Relaxed structures from a DFT study of interstitial O near the interface of monoclinic HfO2(001) on amorphous SiO2

They can include metastable forms and reference structures, such as a clean host or a free molecule. Learned potentials proposed many of the starting structures, and made any amorphous part.

A periodic cell (Hf100O357Si78, charge -2), relaxed in HSE06:
535
Lattice="11.5873 11.5557 0 -11.3424 11.5557 0 0 0 26.6217" pbc="T T T"
O -0.954 1.819 0.115
O 0.516 4.077 0.072
O 2.883 8.641 0.125
O -3.52 8.82 0.115
O 7.932 8.822 0.09
O -8.004 11.323 0.091
O 3.455 11.328 0.092
O -0.858 13.39 0.12
O 0.64 15.637 0.057
O 2.999 20.19 0.102
O 1.165 6.74 0.213
O 1.291 18.287 0.215
O -5.15 15.707 0.323
O 6.306 15.698 0.297
O -1.82 5.311 0.524
O 0.594 9.316 0.542
O -8.551 13.854 0.521
O 2.912 13.861 0.507
O -1.722 16.863 0.499
O 0.714 20.867 0.52
O 7.589 11.819 0.608
Hf -5.772 11.401 0.713
Hf 5.7 11.412 0.673
O -3.879 11.795 0.671
O -6.025 7.014 0.802
O 5.443 7.01 0.792
Hf 3.534 6.78 1
Hf -1.461 9.021 0.995
Hf 3.65 18.335 1
Hf -1.346 20.572 0.977
Hf 0.796 2.241 1.236
Hf 0.907 13.794 1.229
Hf -3.693 4.491 1.254
Hf -3.563 16.04 1.279
Hf -2.211 12.35 1.445
Hf 9.253 12.347 1.412
Hf -6.583 14.75 1.416
Hf 4.867 14.744 1.368
Hf 0.138 5.591 1.6
Hf -9.042 10.109 1.561
Hf 2.421 10.11 1.574
Hf 0.254 17.148 1.592
Hf -4.637 7.984 1.694
Hf 6.823 7.992 1.684
O 3.636 4.886 1.764
O -10.133 11.879 1.776
O 1.326 11.88 1.779
O -3.018 14.238 1.84
O 8.458 14.25 1.811
O 3.759 16.441 1.755
O -5.595 9.726 1.897
O 5.864 9.738 1.877
O -0.827 7.357 2.013
O -0.719 18.907 1.992
O 5.606 13.007 2.328
O -1.324 10.693 2.412
O 10.14 10.698 2.397
O -5.842 13.007 2.39
O -3.706 6.169 2.469
O 1.045 15.343 2.536
O -3.58 17.729 2.475
O 0.929 3.784 2.553
O -8.16 8.377 2.578
O 3.306 8.369 2.583
O -0.626 1.754 2.745
O -2.837 8.672 2.738
O 8.623 8.683 2.707
O -0.51 13.318 2.735
O 1.72 6.282 2.794
O -7.579 10.98 2.776
O 3.876 10.971 2.784
O -5.022 15.577 2.843
O 6.443 15.579 2.819
O 1.842 17.843 2.785
O -1.121 5.122 3.235
O -7.766 14.417 3.245
O 3.696 14.416 3.22
O 1.266 9.749 3.28
O 8.275 12.127 3.275
O -0.982 16.697 3.253
O 1.393 21.316 3.269
O -3.148 12.134 3.353
O -5.545 7.599 3.517
O 5.922 7.599 3.507
Hf 2.648 4.625 3.704
Hf -1.952 6.974 3.73
Hf -11.102 11.576 3.662
Hf 0.342 11.567 3.661
Hf -4.166 13.867 3.735
Hf 7.289 13.863 3.693
Hf 2.77 16.179 3.684
Hf -1.84 18.547 3.722
Hf -6.602 9.368 3.762
Hf 4.861 9.361 3.758
Hf 4.111 12.618 4.031
Hf 1.793 7.939 4.14
Hf -2.788 10.292 4.138
Hf 8.679 10.316 4.101
Hf -7.338 12.619 4.061
Hf 1.916 19.506 4.135
Hf -0.584 3.359 4.176
Hf -5.127 5.692 4.185
Hf -0.469 14.917 4.174
Hf -4.99 17.249 4.202
O -9.378 12.365 4.406
O 2.075 12.364 4.389
O -2.589 3.042 4.511
O 4.347 5.414 4.465
O -4.798 10.064 4.462
O 6.674 10.058 4.452
O -2.464 14.66 4.503
O 4.464 16.97 4.46
O -0.097 19.162 4.533
O -0.215 7.554 4.57
O 10.564 10.583 5.039
O 6.002 12.893 5.018
O 1.332 3.652 5.102
O -3.223 5.936 5.121
O -0.893 10.555 5.056
O -5.432 12.876 5.078
O 1.456 15.22 5.076
O -3.09 17.508 5.129
O -7.792 8.274 5.161
O 3.665 8.267 5.155
O -0.28 1.486 5.34
O 4.405 10.739 5.348
O -0.186 13.022 5.294
O 2.087 6.086 5.391
O -2.481 8.38 5.39
O -7.068 10.745 5.351
O -4.705 15.348 5.401
O 6.748 15.347 5.378
O 2.219 17.674 5.381
O -2.374 19.976 5.352
O 1.385 8.973 5.913
O 8.304 11.323 5.918
O -7.705 13.603 5.919
O 3.736 13.606 5.894
O 1.513 20.558 5.908
O -0.947 4.394 5.963
O -3.153 11.181 6.011
O -0.801 15.876 6.037
O -5.478 6.583 6.06
O 5.978 6.602 6.053
Hf 1.635 1.761 6.293
Hf -5.163 10.979 6.336
Hf 6.303 10.978 6.309
Hf 1.723 13.318 6.253
Hf -0.477 20.242 6.321
Hf -2.968 4.071 6.356
Hf 3.95 6.365 6.373
Hf -0.581 8.623 6.361
Hf -2.828 15.58 6.419
Hf 4.08 17.945 6.37
Hf 3.129 9.669 6.748
Hf -1.418 11.971 6.724
Hf 10.049 12.002 6.723
Hf 5.453 14.32 6.719
Hf 0.799 5.082 6.795
Hf -3.742 7.353 6.815
Hf -8.332 9.686 6.751
Hf -5.956 14.307 6.772
Hf 0.933 16.701 6.77
Hf -3.625 18.928 6.796
O -9.308 11.47 7.039
O 2.154 11.467 7.01
O -2.513 13.661 7.013
O 4.385 4.533 7.114
O -4.756 9.112 7.088
O 6.722 9.149 7.094
O 9.121 13.817 7.143
O 4.49 16.098 7.1
O -0.037 18.472 7.163
O -0.116 6.87 7.255
O 6.341 12.62 7.65
O -0.431 21.872 7.64
O 1.667 3.368 7.704
O 4.018 7.971 7.744
O -0.55 10.25 7.662
O -5.079 12.591 7.724
O 1.794 14.946 7.668
O -2.882 5.649 7.778
O -7.437 7.992 7.759
O 0.234 12.892 7.835
O -2.736 17.246 7.76
O -6.653 10.543 7.94
O 4.792 10.535 7.944
O 0.126 1.31 7.953
O 2.463 5.928 7.994
O -4.311 15.192 8.002
O 7.15 15.186 7.981
O 2.621 17.529 7.997
O -1.979 19.806 8.013
O -2.09 8.169 8.074
O 2.029 9.328 8.484
O 8.956 11.661 8.509
O 4.424 14.017 8.543
O 2.161 20.898 8.505
O -0.266 4.735 8.638
O -7.023 13.999 8.556
O -4.77 7.062 8.686
O 6.688 7.075 8.661
O -2.307 11.683 8.673
O 0.081 16.501 8.658
Hf 1.098 11.144 8.83
Hf -5.779 8.832 8.941
Hf -10.338 11.151 8.886
Hf 8.038 13.444 8.904
Hf 3.356 4.226 8.957
Hf 5.659 8.826 8.959
Hf -3.26 13.447 9.032
Hf 3.462 15.802 8.953
Hf -1.091 18.14 9.043
Hf -1.168 6.536 9.128
Hf 0.294 14.556 9.233
O -1.734 14.768 9.214
Hf -6.548 12.183 9.328
Hf 4.797 12.171 9.313
Hf 0.182 2.906 9.385
Hf -4.333 5.227 9.431
Hf 2.496 7.561 9.438
Hf -2.046 9.762 9.442
Hf 9.374 9.862 9.38
Hf -4.232 16.787 9.416
Hf 2.628 19.15 9.451
O -4.058 9.587 9.693
O 7.378 9.584 9.731
O 2.816 11.84 9.65
O -8.577 11.851 9.655
O -6.231 16.491 9.808
O 5.23 16.507 9.805
O -1.814 2.431 9.884
O 0.653 18.794 9.895
O 0.529 7.205 9.962
O 6.704 12.436 10.245
O -0.079 21.756 10.196
O 2.052 3.186 10.288
O 4.422 7.752 10.35
O -0.148 10.197 10.28
O -4.673 12.397 10.332
O 0.569 12.681 10.307
O 2.177 14.805 10.275
O -2.467 5.416 10.411
O -7.02 7.78 10.381
O -2.385 17.121 10.398
O -6.302 10.249 10.526
O 7.489 14.882 10.517
O 0.516 1.023 10.552
O 2.851 5.599 10.55
O 5.114 10.241 10.557
O -4.05 14.964 10.575
O 2.965 17.219 10.597
O -1.638 19.577 10.715
O -1.712 7.966 10.824
O 2.131 8.848 11.032
O -2.125 13.239 11.024
O 8.952 10.991 11.143
O -6.921 13.187 11.108
O 4.425 13.172 11.093
O 2.253 20.432 11.109
O -0.203 3.85 11.249
O -0.073 15.391 11.183
O -2.444 10.622 11.291
Hf -2.099 15.259 11.421
O -4.72 6.106 11.466
Hf -8.945 12.797 11.502
Hf 2.337 12.799 11.525
O -4.63 17.719 11.493
Hf -2.226 3.638 11.595
Hf 4.709 5.943 11.607
Hf -4.386 10.416 11.646
Hf 7.028 10.488 11.617
Hf -0.831 11.822 11.55
Hf 4.858 17.529 11.579
Hf 0.246 19.869 11.703
Hf 10.753 11.595 11.813
Hf 6.236 13.798 11.765
Hf 0.263 8.409 11.88
Hf -7.592 9.494 11.908
Hf -5.054 13.734 11.879
Hf 1.589 4.601 12.014
Hf 3.794 9.477 11.961
Hf 1.678 16.165 11.965
O 2.899 11.146 12.29
O -8.445 11.16 12.346
Hf -2.94 18.612 12.324
O 1.451 6.714 12.385
Hf -3.029 7.014 12.373
O -4.082 8.652 12.355
O 7.495 8.799 12.377
O 5.147 15.513 12.386
O -6.193 15.409 12.548
O 1.58 18.44 12.529
O -0.34 21.454 12.696
O 2.618 2.888 12.819
O 9.731 13.224 12.826
O 2.685 14.501 12.822
O 4.087 7.622 12.909
O 7.289 12.249 12.874
O 0.674 12.446 12.854
O -7.467 7.708 12.984
O -0.253 10.197 12.951
O -4.105 12.118 13.003
O -3.349 14.408 13.046
O 7.736 14.66 13.038
O -2.029 16.564 12.986
O -2.064 5.004 13.057
O -6.028 10.495 13.123
O 5.35 10.591 13.129
O 0.652 0.661 13.176
O 3.29 5.389 13.154
O 3.398 16.942 13.225
O -0.861 18.673 13.15
O -0.93 7.149 13.268
Si 2.671 6.943 13.49
Si -7.284 14.687 13.534
Si 4.136 14.82 13.48
Si 2.826 18.434 13.549
O 0.486 4.754 13.642
O 1.902 8.738 13.577
O -1.515 12.474 13.585
O -6.491 13.175 13.637
Si 8.325 13.276 13.646
O 5.016 13.35 13.561
O 0.55 16.342 13.565
Si -3.008 13.033 13.843
Si -0.822 5.614 13.935
Si -0.792 17.158 13.86
Si -0.124 11.45 14.098
Si 5.052 11.783 14.18
O 1.673 21.344 14.246
O -3.502 6.821 14.335
Si -6.329 11.614 14.254
O -3.307 18.496 14.32
Si -10.714 11.242 14.448
O 3.615 11.671 14.838
O -7.627 11.096 15.022
O -7.481 15.083 15.047
O 4.108 15.236 14.999
O 2.398 18.929 15.032
O 2.359 7.001 15.12
O 10.718 10.964 15.063
Si 1.706 8.504 15.191
O -1.176 10.805 15.238
O 1.086 11.62 15.21
O 8.208 13.2 15.268
O 6.08 11.796 15.422
O -3.283 13.266 15.429
O -1.015 5.381 15.533
O -5.301 11.773 15.481
O -0.96 16.936 15.465
Si 1.703 20.317 15.508
O 8.916 9.063 15.631
O 0.188 8.569 15.691
O -9.929 11.898 15.734
Si -3.39 7.35 15.831
Si 2.483 11.183 15.843
Si -3.195 19.176 15.75
O -2.442 8.651 15.884
O 2.566 9.575 16.033
O 0.165 20.156 15.953
Si -1.021 21.276 16.027
Si -1.097 9.479 16.106
Si 6.913 12.898 16.245
Si -8.628 11.096 16.266
Si -4.592 12.936 16.334
O -4.838 7.75 16.414
O 6.682 7.831 16.389
O 6.047 14.254 16.507
Si -6.876 15.129 16.524
Si 4.664 15.108 16.488
O -9.022 9.553 16.638
O -5.494 14.275 16.555
O 4.622 5.14 16.851
O -2.433 18.34 16.943
O -2.825 6.325 16.988
O 4.855 16.634 16.956
Si -1.177 17.336 17.009
Si -1.37 5.643 17.08
O 2.798 11.829 17.279
O 3.478 14.413 17.323
O 10.262 10.274 17.531
O -7.987 11.833 17.538
O -7.986 14.492 17.507
O 4.435 7.725 17.59
O 0.146 18.076 17.582
O -0.211 6.61 17.692
O -7.018 7.669 17.678
Si 5.957 8.289 17.737
O -0.979 9.865 17.668
O 7.269 12.266 17.692
Si -5.504 8.274 17.767
O -5.261 9.863 17.841
O -4.274 12.323 17.792
Si 3.981 6.193 17.9
O 6.214 9.871 17.869
O 2.385 6.09 18.011
Si 4.205 17.675 18.007
O -1.408 16.125 18.11
O 2.622 17.482 18.113
O -1.419 4.401 18.164
Si 2.92 13.162 18.16
Si -8.335 13.181 18.362
O 1.446 1.594 18.742
Si -4.501 11 18.71
Si 6.979 11.018 18.711
O 1.446 13.46 18.721
Si 0.989 6.392 18.751
Si 1.201 17.838 18.769
O 6.494 7.651 19.143
Si -1.41 10.455 19.087
Si 10.023 10.524 19.088
O -4.922 7.701 19.183
O -3.025 10.564 19.232
O 4.668 5.758 19.303
O 8.419 10.598 19.34
O -0.676 11.877 19.307
O 3.987 12.956 19.335
O 4.909 17.293 19.407
O 10.782 11.881 19.509
O 1.157 7.717 19.636
O -7.374 13.196 19.644
Si -0.781 15.865 19.611
Si -0.788 4.269 19.678
O 0.571 5.149 19.7
O 0.654 16.616 19.674
O 1.351 19.162 19.666
Si 0.342 13.015 19.815
Si 0.344 1.379 19.906
O -5.511 11.281 19.942
O 5.954 11.327 19.925
Si 5.939 6.425 20.031
O -0.577 14.322 20.022
O -0.643 20.886 19.956
O -0.427 2.768 20.11
Si -5.427 6.477 20.099
O -0.822 9.436 20.205
O -4.193 5.473 20.298
O -4.19 16.949 20.256
O -9.676 10.024 20.466
O 1.768 10.083 20.467
Si 4.825 12.306 20.534
Si 0.795 20.392 20.521
Si 0.658 8.897 20.583
Si -6.547 12.277 20.673
O -1.779 4.8 20.844
O -1.719 16.464 20.783
O 1.16 12.517 21.147
O -10.192 12.449 21.241
O 5.711 13.432 21.264
Si -3.231 4.981 21.494
O 5.371 6.829 21.502
O -7.688 11.477 21.536
O 3.699 11.606 21.496
O -5.581 13.26 21.501
Si -3.166 16.576 21.451
O -6.003 6.91 21.56
Si -9.281 11.141 21.589
Si 2.107 11.245 21.553
O 7.753 15.112 22.047
O -6.198 15.746 22.018
O 5.266 15.845 21.999
O 0.603 8.417 22.128
O -3.674 15.149 22.088
O 0.631 19.968 22.078
Si 6.229 14.574 22.256
Si -5.162 14.546 22.357
Si 4.978 5.702 22.592
Si 5.126 17.333 22.621
O -3.155 17.767 22.573
O -3.214 6.135 22.657
O -9.73 10.517 23.031
O 1.668 10.637 23.012
O 3.501 5.833 23.161
O 3.639 17.467 23.171
Si 0.751 9.337 23.444
Si 0.858 20.83 23.425
O 6.071 13.931 23.744
O -5.476 5.86 23.897
O -5.295 14.015 23.89
O -5.366 17.401 23.855
Si -3.969 18.176 23.931
Si -4.063 6.601 23.978
O -0.699 9.797 23.962
O -0.565 21.349 23.957
O -4.318 8.169 24.245
O 7.102 8.179 24.221
O -1.209 12.244 24.343
O 10.271 12.238 24.334
O -0.259 2.981 24.437
O 1.723 4.607 24.402
O -0.126 14.533 24.43
O 1.843 16.182 24.37
O -3.186 10.413 24.512
O 8.287 10.402 24.487
Si 3.213 5.157 24.612
O 1.364 8.45 24.637
O -7.801 12.992 24.603
O 3.598 12.98 24.575
Si 3.336 16.721 24.588
O 1.448 19.918 24.613
O -0.724 5.511 24.766
Si -1.658 10.756 24.817
Si 9.812 10.751 24.804
Si 4.898 13.954 24.841
O -0.601 17.066 24.751
Si -6.522 13.983 24.921
O 4.289 15.437 24.878
O -7.174 15.447 24.963
Si 0.327 4.342 25.086
Si 0.455 15.902 25.071
Si -0.365 1.599 25.218
Si -0.262 13.163 25.227
O -3.159 17.591 25.203
O -3.285 6.026 25.277
Si -4.183 9.404 25.307
Si 7.273 9.407 25.282
O -5.509 10.191 25.737
O 5.95 10.203 25.701
O -10.2 12.632 25.666
O 1.239 12.634 25.697
Si -1.651 17.776 25.749
Si -1.759 6.224 25.778
O 3.427 6.202 25.759
O 3.558 17.719 25.774
O -1.311 7.73 26.014
Si 2.877 12.649 25.989
Si -8.57 12.653 25.991
O -1.198 19.279 26.001
Si 1.386 8.226 26.227
Si 1.5 19.766 26.213
O 5.339 13.379 26.309
O -1.488 10.755 26.43
O 9.973 10.753 26.417
O -6.11 13.382 26.386
